Calculations on the step Ir(CH2CHCH2)(CO)3* + O* → Ir(CH2CCH2)(CO)3* + OH* on Ir(111) with a preadsorbed O coverage of 7.4 nm⁻² (1.61 nm² surface supercell) with optB88-vdW//rev-vdW-DF2 (remark: the same calculation in rev-vdW-DF2 missed its lab check on clean surfaces' barriers; a ligand is bound by another atom than usual; an adsorbed state may be short-lived; the barrier may be far too high, as the path may not begin at the reactant's lowest pose) yield an activation energy relative to the separately adsorbed reactants of 1.55 eV.
Calculations on polar orthorhombic (Pca21) Hf0.5Zr0.5O2 with Si on 3.12% of the cation sites and Ce on 3.12% of the cation sites (stress-free, one quasi-random Hf15Zr15SiCeO64 cell, uniform polarization reversal through the tetragonal structure) with DFT (PBEsol) (remark: not checked against measurements; the tetragonal structure is distorted) yield a barrier height for polarization switching of 34.0 meV per formula unit, a relative energy of the reversed state (initial state = 0, dopants not redistributed) of -4.7 meV per formula unit and a switched charge density along c divided by two (P_s) of 49.1 μC/cm².
Calculations on a Zn atom (bonded to 4 O; 2.37 Å from the defect) at interstitial H (charge -1; as H on metal; nearest metals Zn at 1.6 Å, In at 1.8 Å, Zn at 2.4 Å, Zn at 2.9 Å and Zn at 3.1 Å) in In-Zn-O in the amorphous phase (In:Zn at. ratio 1:2) with LAK on r2SCAN geometries (remark: such values missed their lab check; a learned potential made the glass; usually not the lowest form at this charge) yield a zinc-67 quadrupolar coupling C_Q of 16.8 MHz.
Calculations on N on O's site next to Y on Ge's site in alpha-quartz GeO2 (P3121) (charge 0, spin 1, about C1 symmetry, nucleus: O with 2 Ge at 1.74 Å, 3.03 Å from the atom with the most spin) with hybrid DFT (HSE06) yield a p-projected spin magnetization within the atom's PAW sphere of 0.008 electrons.
With harmonic transition-state theory on rev-vdW-DF2, we obtain for the reaction SiH3N(CH3)2* → SiH2N(CH3)2* + H* on Ru/Si-terminated CsCl-type RuSi(110) precovered with 14.4 Si per nm² (0.97 nm² cell) (remark: this method missed its lab check on clean surfaces' barriers; the surface itself rearranges; may be too fast, as any rise to the separated fragments isn't counted) a log10(k_1/s⁻¹), forward step, T = 200 °C of 4.9, a log10(k_1/s⁻¹), forward step, T = 300 °C of 6.3, a log10(k_1/s⁻¹), forward step, T = 400 °C of 7.3 and a log10 of the fraction of gas-phase collisions with the surface that lead to reaction at 300 °C of -5.8.
Calculations on Al(CH3)2Cl(ad) → Al(CH3)2(ad) + Cl(ad) on Al/Rh-terminated RhAl(110) precovered with CH2CHCH2 at 3.0 × 10¹⁴ cm⁻² (1.01 nm² surface supercell) with harmonic transition-state theory on rev-vdW-DF2 (remark: this method missed its lab check on clean surfaces' barriers; may be too fast, as any rise to the separated fragments isn't counted) yield a log10(k_1/s⁻¹), forward step, T = 200 °C of 5.7, a log10(k_1/s⁻¹), forward step, T = 300 °C of 6.9, a log10(k_1/s⁻¹), forward step, T = 400 °C of 7.8 and a log₁₀ of the reaction probability per gas-surface collision at 300 °C, without blocking by the layer of -0.1.
Calculations on an O atom (bonded to 2 In and 1 Zn; 3.83 Å from the defect) at an O vacancy holding one H (charge +1; as H on metal; the missing O was bonded to 1 In, 1 Ga and 1 Zn; nearest metals Ga at 1.7 Å, Zn at 1.8 Å, In at 2.3 Å, Zn at 3.4 Å and In at 3.5 Å) in amorphous multicomponent oxide with In, Ga and Zn cations in a mole ratio of 5:1:3 with HSE06 on r2SCAN geometries (remark: such values missed their lab check; a learned potential made the glass) yield a nuclear quadrupole coupling constant C_Q of ¹⁷O of 4.64 MHz.
With LAK on r2SCAN geometries, we obtain for an O atom (bonded to 2 In and 2 Zn; 2.90 Å from the defect) at an O vacancy (charge 0; the missing O was bonded to 3 In and 1 Zn; nearest metals Zn at 1.6 Å, In at 2.0 Å, In at 2.0 Å, In at 2.9 Å and In at 3.1 Å) in amorphous In-Zn oxide (In:Zn = 1:1) (remark: such values missed their lab check; a learned potential made the glass) a nuclear quadrupole coupling constant C_Q of ¹⁷O of 2.06 MHz.
Calculations on a regular O atom (as a self-trapping site) near the interface of amorphous Al2O3 on amorphous InGaZn4O7 (z = 5.6 Å into a-InGaZn4O7 (z = 0 at interface 1), bonding neighbors: 1 In, 2 Zn) with HISS (remark: one site in one model; the glass itself may hold the carrier; the same calculation in HSE06 missed its lab check) yield an ε(+1/0) − E_VBM, a-InGaZn4O7 of 0.32 eV.
With RPBE, we obtain for an O vacancy near the interface of SiO2 on polar 4H-SiC surfaces (5.6 Å into the amorphous SiO2 from interface 2, the C face, (000-1), of 4H-SiC against SiO2, total charge 0, reaction: Si-Si + a free H atom → Si• + H-Si, or a bridge of H) (remark: one path at one site in one model; not checked against measurements) a forward activation energy of 0.24 eV, an activation energy for the reverse reaction, E_a,r of 1.05 eV and a ΔE = E_final − E_initial of -0.81 eV.
With DFT (r2SCAN), we obtain for substitutional zirconium on the lanthanum site adjacent to substitutional hafnium on the lanthanum site (Zr_La–Hf_La) in A-type La2O3 (ground-state structure at each charge state q) (remark: not checked against measurements) a relaxation volume ΔV_rel of the 0 charge state of -6.5 Å3, a slope of the defect formation energy versus biaxial strain in the (001) plane (tensile positive) for charge state 0 of 208 meV/%, a dE_f/dε for uniaxial stress ∥ [100] (ε > 0 in tension, q = 0, min. over orientations) of -40 meV/% and a rate of change of the formation energy with uniaxial-stress tensile strain along [100], q = 0, highest value over orientations of 80 meV/%.
Calculations on the band of the scissor of NH2 bonded to Si (2 modes per cell) at the reacting site before the step N-H* + Hf(NEtMe)4 → N-Hf(NEtMe)3* + HNEtMe on Si(100)-(2×1) with 0.5 ML NH2 and 0.5 ML H (one of each on every dimer, NH2 all on one side of the row) (1.2 nm² supercell) with r2SCAN+rVV10 (remark: not checked against measurements) yield an integrated IR absorption intensity per cell, polarised along the surface normal of 20 km/mol.
Calculations on the reactant complex of the gas-phase protolysis TaH2(CH3O)Cp2 + CH3OH → TaH(CH3O)2Cp2 + H2 (calculated as a singlet) with ωB97X-D3(BJ) yield an interatomic distance R(Ta-H) for the bond cleaved during the reaction of 1.76 Å, a MBO(Ta–H) for the bond broken during the reaction of 0.93, an interatomic distance R(H-O) for the bond cleaved during the reaction of 0.99 Å, a MBO(H–O) for the bond broken during the reaction of 0.90, a tantalum–oxygen distance for the bond that the reaction forms of 3.74 Å and a Mayer bond order of the new Ta–O bond made by the reaction of 0.06.
With PBEsol ΔSCF on r2SCAN+rVV10 geometries, we obtain for a C atom (bonded to 2 H, C and Al; C-C 1.54 Å, C-Al 1.97 Å) of intact adsorbed AlEt2Cl on α-cristobalite SiO2(101) with 4.9 single silanols per nm² (coverage 0.61 per nm²) (remark: its lab check passed, but had no case like this) a binding energy E_b of the carbon 1s level with respect to the vacuum level of the surface without adsorbates (calibrated to one measured line) of 289.07 eV.
Calculations on substitutional lanthanum on the hafnium site adjacent to substitutional carbon on the oxygen site (La_Hf–C_O) in monoclinic HfO2 (P2_1/c, No. 14) (charge 0, spin 1/2, on the O site with 4 Hf at a mean 2.20 Å, about C1 symmetry, nucleus: La with 6 O at 2.24 to 2.45 Å and 1 C at 2.56 Å, part of the defect, 2.56 Å from the atom with the most spin) with r2SCAN on HSE06 geometries (remark: the isotropic part lacks core polarization) yield a ¹³⁹La isotropic hyperfine coupling constant of 7.27 MHz and a lanthanum-139 axial hyperfine parameter b (with A∥ = a + 2b) of 19.9 MHz.
Calculations on the balanced reaction RhF6(g) + 3 HCHO(g) ⟶ Rh(s) + 6 HF(g) + 3 CO(g) with CCSD(T) with measured sublimation enthalpies yield a ΔH_298K for the reaction of -10.78 eV.
With rev-vdW-DF2, we obtain for chd adsorbed on Ru(0001) precovered with 1.9 chd per nm² (1.59 nm² cell, chd: 1,3-cyclohexadiene) a d_min(C–Ru), adsorbate C to surface Ru of 2.17 Å, a d_min(H–Ru), adsorbate H to surface Ru of 1.92 Å, a d_max(C-C) within the adsorbate of 1.53 Å and a C–H bond distance in the adsorbate of 1.15 Å.
With r2SCAN+rVV10, we obtain for layered hexagonal Al0.67Sc0.33N doped with 16.7 cat% Y, held flat (film constrained in plane to the (0001) net of the wurtzite phase, equibiaxial strain 0%, alloy modeled by one Al24Sc16Y8N48 SQS) (remark: not checked against measurements) a ΔE relative to the wurtzite film of 174.9 meV per formula unit.
With PBEsol on rescaled r2SCAN geometries, we obtain for cleavage through a sheet of Zr on Mo sites in the (100) plane of Mo (Im-3m, No. 229) (1 Zr per 4 primitive in-plane unit cells (planar density 2.52 × 10¹⁴ cm⁻²), electrically neutral cell, fracture plane between layers initially 1.58 Å apart) (remark: not checked against measurements; may be of another magnetic state) a change in rigid work of separation per Zr atom relative to the pure crystal of -1.13 eV, a critical stress σ_c for rigid cleavage, estimated at the r²SCAN peak-stress opening of 39.3 GPa and a peak traction change Δσ_max/σ_max,0 relative to the pure crystal (estimated at the r²SCAN peak opening) of -6.9 %.
Calculations on manganese diffusion by exchange with a vacancy in TiSi (Pnma, No. 62) (Ti-site substitution plus Ti vacancy, b < c < a cell convention) with PBEsol on r2SCAN geometries (remark: the same calculation in r2SCAN missed its lab check) yield an activation energy of diffusion at a fixed vacancy concentration of 2.93 eV.
Calculations on a 4-atom Pd cluster on bare rutile TiO2(110) (lowest form found, unreacted with the surface) with r2SCAN+rVV10 (remark: this method missed its lab check; depends on the slab's thickness) yield a −E_form per atom of the adsorbed cluster, relative to isolated adatoms (positive = stable) of 0.85 eV, a single-atom removal energy, referenced to an isolated adatom on the surface of 1.42 eV, a per-atom atomisation energy of the adsorbed cluster into gas-phase atoms, leaving the clean slab of 2.86 eV and a binding energy relative to separate adsorbed clusters of 2 and 2 atoms (positive if bound) of 1.95 eV.
Calculations on a vacancy of Ga next to a vacancy of Sb in zinc-blende GaSb (F-43m) (in its lowest form at each charge) with DD-r2SCAN (remark: not checked against measurements) yield a relaxation volume for q = -2, E_F at the VBM of -35.6 Å3, an Ω_rel for q = -2 with E_F at the conduction-band minimum of -82.1 Å3, a lower bound over defect orientations of the formation energy change per unit tensile biaxial strain in the (001) plane, charge -2, Fermi level at VBM of 105 meV/%, a largest (most positive) strain derivative of the formation energy among defect orientations, (001) biaxial tension, charge state -2, Fermi level at the valence band maximum of 212 meV/%, a lowest slope of formation energy vs. tensile strain among defect orientations, uniaxial stress along [110], charge -2, Fermi level at the valence band maximum of 44 meV/% and a max ∂E_form/∂ε for [110] uniaxial stress, tension positive, maximum taken over orientations, charge state q = -2, ε_F = VBM of 158 meV/%.
With DD-PBE0 on HSE06 geometries, we obtain for substitutional tantalum on the hafnium site adjacent to substitutional aluminum on the hafnium site (Ta_Hf–Al_Hf) in ordered Hf0.5Zr0.5O2 (Pc, No. 7) (polar orthorhombic phase, Hf and Zr in alternate (001) planes, charge +1, spin 1/2, about C1 symmetry, nucleus: Al with 6 O at 1.91 to 1.98 Å, part of the defect, 1.95 Å from the atom with the most spin) (remark: the isotropic part lacks core polarization) an isotropic ²⁷Al HFCC of -26.0 MHz and a ²⁷Al dipolar hyperfine coupling b (A_∥ = a_iso + 2b) of 0.91 MHz.
With DFT (r2SCAN), we obtain for In-site-doped InSb (F-43m) with 9.0×10²⁰ Si atoms per cm³ (6.25% of that sublattice) (periodic dopant array, charge state q = 0, cell fixed to the undoped r2SCAN+rVV10 lattice, no SOC) (remark: not checked against measurements; the Fermi level is uncertain; the doped cell's gap is inverted; the sampled k-points may miss some valleys) a Fermi energy measured from the bottom of the conduction band of 1.088 eV.
With hybrid DFT (HSE06), we obtain for substitutional technetium on the aluminum site (Tc_Al) in alpha-Al2O3 (R-3c, No. 167) (charge +2, spin 1, about C1 symmetry, nucleus: Tc with 6 O at 1.85 to 1.99 Å, part of the defect and with the most spin) (remark: transition-metal guests' couplings missed their lab check; the orbital term is left out, and may be large) a smallest-magnitude principal value of the ⁹⁹Tc hyperfine tensor of -209 MHz, a principal value of A(⁹⁹Tc) second largest in magnitude of -376 MHz, a largest-magnitude principal component of the technetium-99 hyperfine interaction of -427 MHz and a core-polarization correction to a_iso(⁹⁹Tc) of -81.4 MHz.
Calculations on GaAs (F-43m) with P on 1.56% of the As sites (3.4×10²⁰ cm⁻³) (periodic array of neutral dopants, at the undoped r2SCAN lattice, no spin-orbit coupling) with LAK on r2SCAN geometries (remark: the same calculation in HSE06 missed its lab check) yield a computed ΔE_g on doping (host-like band edges) of 0.005 eV.
Calculations on Sr(C4H4O6)(OH)(H2O)5⁻ (aq) (distorted pentagonal bipyramidal, singlet, ligand bound by 1 carboxyl O, protonated at alcohol O ×2; ligand, in any protonation state: L-tartrate) with B3LYP-D4/C-PCM with no outer waters yield a highest normal-mode frequency (harmonic) of 3847 1/cm.
With HSE06 on r2SCAN geometries, we obtain for an O atom (bonded to 2 In and 2 Zn; 3.27 Å from the defect) at an O vacancy holding one H (charge -1; as H on metal; the missing O was bonded to 1 In and 2 Zn; nearest metals Zn at 1.9 Å, Zn at 2.0 Å, In at 2.4 Å, In at 2.7 Å and Zn at 2.8 Å) in amorphous In-Ga-Zn oxide (In:Ga:Zn = 5:1:6) (remark: such values missed their lab check; a learned potential made the glass; metals trap two of the electrons, and in HSE06 such forms are almost never as stable as charge +1) a nuclear quadrupole coupling constant C_Q of ¹⁷O of -4.30 MHz.
With TASK on r2SCAN geometries, we obtain for InN (P63mc) with C on 2.78% of the In sites (8.9×10²⁰ cm⁻³) (periodic array of neutral dopants, at the undoped r2SCAN lattice, site symmetry m, no spin-orbit coupling) (remark: not checked against measurements) a computed mean energy of the in-gap dopant band (VBM = 0) of 0.33 eV, a computed onset of the in-gap impurity band (VBM set to zero) of 0.27 eV, a computed upper edge of the dopant-induced band in the gap with respect to the valence-band maximum of 0.36 eV, an occupied fraction of the impurity-derived gap states of 100 %, a projection of the in-gap impurity band onto the C atom of 0.0 % and a percentage of the dopant-induced band in the gap residing on the atoms next to carbon of 58 %.
With hybrid DFT (HSE06), we obtain for O-vacancy defect near the interface between HfSiO4 and Si(001) (HfSiO4 on the top face of Si(001), site bonded to 2 Hf plus 1 Si in the amorphous HfSiO4, 2.7 Å from interface 1) (remark: one site in one model) a net magnetic moment (spin only) in charge state +2 of 0.00 μ_B and a d(Hf–Hf), shortest across the vacancy in the +2 charge state of 3.82 Å.
Calculations on an interstitial nickel atom (Ni_i) in rhombohedral YOF (R-3m, No. 166) with r2SCAN with HSE06 band edges (remark: a lower state may be missing) yield an E_ZPL (electron capture, initial charge +2) of 3.88 eV, a d_FC (electron capture, initial charge state +2) of 1.58 eV and a FWHM at 300 K of the luminescence from electron capture by a centre of charge +2 of 0.76 eV.
Calculations on an O atom (bonded to 3 Ga; 3.04 Å from the defect) at an O vacancy (charge 0; the missing O was bonded to 3 Ga; nearest metals Ga at 1.4 Å, Ga at 1.7 Å, Ga at 2.3 Å, Ga at 3.0 Å and Ga at 3.6 Å) in amorphous form of Ga2O3 with HSE06 on r2SCAN geometries (remark: such values missed their lab check; a learned potential made the glass) yield a nuclear quadrupole coupling constant C_Q of ¹⁷O of 6.31 MHz.